First-principles data

formula & symmetry & system & theory & remark & result \\
\hline
amorphous In-Ga-Zn oxide (In:Ga:Zn = 4:2:3) & - & Zn atom (bonded to 4 O at 1.91 to 2.08 Å), defect-free, quenched sample 5 & r2SCAN & such values missed their lab check; a learned potential made the glass & C_Q (e²qQ/h) of ⁶⁷Zn -19.2 MHz; asymmetry parameter η of the electric field gradient tensor 0.42 \\
cyclo-C(C)CHCHCHCH adsorbed on Ru(0001) & - & - & rev-vdW-DF2 & this method missed its lab check & energy of formation from CH₄(g) and H₂(g) 5.16 eV \\
an O vacancy with 2 N in place of 2 O beside it near the interface of amorphous SiO2 on amorphous InGaZnO4 (model 2) & - & 0.5 Å into the amorphous InGaZnO4 from interface 1 & TASK & one site in one model; shallow levels aren't counted & stable charge state at the VBM of amorphous InGaZnO₄ 1 e; stable charge state at the CBM of amorphous InGaZnO₄ 0.00 e \\
gaseous HfS2 & - & name: hafnium disulfide & binary-encounter-Bethe (BEB) theory on Hartree-Fock orbitals with an ωB97M-V threshold & not checked against measurements; Hartree-Fock's electronic state may differ from DFT's & electron collisional ionisation rate coefficient in a Maxwellian plasma with kT_e = 2 eV 1.1e-15 m³/s; electron collisional ionisation rate coefficient in a Maxwellian plasma with kT_e = 3 eV 6.9e-15 m³/s; electron collisional ionisation rate coefficient in a Maxwellian plasma with kT_e = 5 eV 3.4e-14 m³/s; electron collisional ionisation rate coefficient in a Maxwellian plasma with kT_e = 10 eV 1.4e-13 m³/s \\
NiAl & Pm3̄m & off-center substitutional H at the Ni site & RPBE & not checked against measurements & formation energy above that of the most favorable H site, at the Ni-rich extreme where the formation energy of a native defect falls to zero 0.58 eV; formation energy above that of the most favorable H site, at the Al-rich extreme where the formation energy of a native defect falls to zero 0.00 eV; formation energy above that of the most favorable H site, for chemical potentials at the middle of their allowed range 0.13 eV \\
Ru_3 cluster on monolayer WS₂ & - & most stable structure located, not reacted with the substrate & PBEsol & the same calculation in r2SCAN+rVV10 missed its lab check; rests on an intact structure that is metastable against reacting with the surface & detachment energy of one atom to an isolated adatom 2.15 eV \\
isolated system of one neutral magnesium atom and one neutral zirconium atom & - & lowest electronic state found, classical scattering, repulsive part of the potential, Mg projectile on a stationary Zr target, lab-frame energy & scalar-relativistic r²SCAN & not checked against measurements & stopping cross section due to elastic nuclear collisions at 127 eV 157 eV Å²; stopping cross section due to elastic nuclear collisions at 380 eV 258 eV Å²; stopping cross section due to elastic nuclear collisions at 1266 eV 418 eV Å²; stopping cross section due to elastic nuclear collisions at 3799 eV 583 eV Å² \\
SiO₂(101) (α-cristobalite, single SiOH: 4.9 nm⁻²) & - & Cl atom (in Cl3Si; bonded to Si; one of 3 alike) of the adsorbed product of the step O-SiMe3* + SiCl4 → O-SiCl3* + SiMe3Cl (earlier: SiMe3(NMe2) binds at O-H and loses NMe2 as HNMe2), areal coverage of 0.61 per square nanometer & r²SCAN on r²SCAN+rVV10 geometries & the product may have lower forms & net Bader charge of the chlorine atom in the ground state -0.74 e; Cl Bader charge (core-hole state, incl. hole charge) 0.04 e; gain in QTAIM electron population of the adsorbate due to the core hole (exaggerates the charge transfer) 0.09; CLS_max − CLS_min for Cl 2p3/2 over like atoms (initial state) 0.16 eV \\
amorphous TiO₂ surface with an OH density of 4.1 nm⁻² & - & reaction OH* + EtOH → OEt* + H2O (EtOH = ethanol), at a gas pressure of 10 Pa, in a 1.46 nm² simulation cell & transition-state theory on r²SCAN+rVV10 & this method missed its lab check on sticking probabilities; a lower path may exist; one patch of a glass that a learned potential made; the saddle may be that of another motion & Arrhenius E_a of the reaction from the adsorbed state at 250 °C 0.67 eV; log10 A (s⁻¹), reaction from the adsorbed state, 250 °C 14.0; log10(k/s⁻¹) from the adsorbed state at 250 °C 7.6; base-10 logarithm of the reverse rate coefficient in s⁻¹ at 250 °C 12.6; lg of the reactive collision probability at the surface at 250 °C -2.1 \\
wurtzite GaN & - & gallium–nitrogen divacancy (Vac_{Ga}–Vac_{N}), charge +2, spin 1, about Cs symmetry, nucleus: N with 3 Ga at 1.92 to 1.93 Å, with the most spin, mean of 2 alike & PBEsol on HSE06 geometries & - & isotropic part of the nitrogen-14 hyperfine tensor 11.9 MHz; ¹⁴N anisotropic hyperfine constant b (A∥ = a + 2b) 14.4 MHz; C_Q(¹⁴N) 2.53 MHz; Voronoi spin population of the atom 0.644 electrons \\
Pca2₁ Hf₀.₅Zr₀.₅O₂ with 12.5% In on cation sites, compensated by vacancies on 3.12% of O sites & - & zero external stress, random alloy modelled by one Hf₁₄Zr₁₄In₄O₆₂ SQS & r2SCAN & not checked against measurements & mean optical dielectric constant 4.77 \\
reaction Cu(P(CH3)3)(Cp)* + H* → Cu(P(CH3)3)* + CpH* on Al-terminated θ-CuAl2(001) & - & - & RPBE//rev-vdW-DF2 & this method puts whole depositions too far uphill & surface reaction energy ΔE, each adsorbate in its own cell -1.36 eV \\
the (22-41)[1-100] symmetric tilt grain boundary in hcp Ti & - & - & RPBE & not checked against measurements; the work of separation may be too high; may not be converged; may depend on the cell's size & separation work 3.07 J m⁻² \\
bare monoclinic HfO2(001) & - & etch step *HfF2 + HF(g) → *HfF2-F + H (on 1 O) (HF splitting its H-F bond; once the site has reacted with 2 HF), 1.06 nm² cell & ωB97M-V//r²SCAN+rVV10 & not checked against measurements; the surface is metastable, as it has a lower form & E_ads before reaction (negative = bound) -0.61 eV \\
adsorbate-free Si(001)-2×1 with one Sn atom on the nearest crystallographically similar top site not bonded to the site & - & reaction SiH2Cl2(g) → SiHCl2* + H* (dissociative adsorption) at the two atoms of one dimer (bare Si and bare Si), cell cross-section 2.36 nm² parallel to the surface & r²SCAN+rVV10 & - & TS distance between the two Si atoms that become bonded 2.85 Å; R(H-Si) in the transition-state geometry, new bond 1.68 Å; transition-state interatomic distance of the Si–H bond broken in the reaction 1.61 Å; lower bound on the imaginary vibrational wavenumber of the transition state 84 cm⁻¹ \\
Mo(111) slab with a single Pt-for-Mo substitution at 0.7 Å depth & - & - & r²SCAN+rVV10 on rescaled rev-vdW-DF2 geometries & the same calculation in rev-vdW-DF2 missed its lab check on pure metals & substitutional energy of Pt at the Mo site (μ_Pt and μ_Mo from the pure solids) -0.62 eV; energy of the impurity at this site relative to the same kind of site 5.2 Å deep (negative means more stable here) -1.17 eV \\
gas-phase abstraction Ru(EtCp)2 + H → Ru(cyclo[C(CHCH3)CHCHCHCH])(EtCp) + H2 & - & - & ωB97X-D3(BJ) & - & activation entropy ΔS‡ at 298 K and 1 bar for the doublet pathway from isolated reactants -95.6 J/(mol K); ΔE_ZPE (doublet TS minus separated reactants) -6.4 kJ mol⁻¹ \\
CH₃C(O)CHC(O)CH₂O* → CH₃C(O)CHC(CH₂)O* + O* on Cu(111) & - & - & r²SCAN+rVV10//rev-vdW-DF2 & the same calculation in rev-vdW-DF2 missed its lab check & transition-state energy relative to the adsorbed reactant 1.01 eV \\
amorphous multicomponent oxide with In, Ga and Zn cations in a mole ratio of 1:3:2 & - & Ga atom (bonded to 4 O; 3.07 Å from the defect) at an O vacancy holding two H (charge +2; as one H on metal and a hydroxyl; the missing O was bonded to 1 Ga and 3 Zn; nearest metals Ga at 1.7 Å, Zn at 2.1 Å, Zn at 2.2 Å, Zn at 2.7 Å and Ga at 3.0 Å) & r2SCAN & not checked against measurements; a learned potential made the glass; includes a lasting rearrangement of the glass; without the cell's charged background, about 0.2 eV higher per unit of positive charge; with the core hole its sign may differ & initial-state Ga 1s core-level binding energy shift relative to the Ga average in the defect-free film -0.12 eV; initial-state ΔBE(Ga 1s) vs. the same atom without the defect 0.09 eV \\
surface-hydroxylated α-Al₂O₃(0001) with bridge-bonded OH at an areal density of 15.3 nm⁻² & - & band of the antisymmetric Si-C stretch of CH3 bonded to Si (mixed with the rock of CH3 bonded to Si; 2 modes per cell) at the reacting site after the step O-H* + SiMe3Cl → O-SiMe3* + HCl, cell covering 1.4 square nanometres & rev-vdW-DF2 & not checked against measurements; the product may have lower forms & IR band intensity per simulation cell (electric field along the surface normal) 0.5 km/mol \\
gas-phase dissociation MgMe(OH) → MgMe + OH & - & - & PBE0-D3(BJ)//ωB97X-D3(BJ) & not checked against measurements & energy required to break the bond at T = 0 K 4.48 eV \\
fcc Rh(100) after random deposition of 7.8 O atoms per nm² and a subsequent anneal & - & mean over 2 configurations, 116 Å² surface unit cell & r²SCAN + Boltzmann transport & this method missed its lab check & non-specularity 1 − p of electron scattering (0 if specular) 0.947; (ρ_film − ρ_0)·t/2 for a thick film with two identical surfaces 6.30 μΩ cm nm \\
isolated system of one neutral aluminum atom and one neutral ruthenium atom & - & lowest unrestricted SCF solution located & scalar-relativistic r²SCAN & - & net number of unpaired electrons at 0.2 Å 3; net number of unpaired electrons at 0.25 Å 3; net number of unpaired electrons at 0.3 Å 3; net number of unpaired electrons at 0.35 Å 3; net number of unpaired electrons at 0.4 Å 1; net number of unpaired electrons at 0.45 Å 1 \\
the gas-phase reaction SbMe3 + HF → SbMe2F + CH4 & - & - & r²SCAN-D4//PBE0-D3(BJ) & not checked against measurements & ΔH_rxn at 298 K -91.9 kJ mol⁻¹ \\